HISS+SOC run on Ga5N4P in Imm2 finished: theoretical min. direct gap = 1.278 eV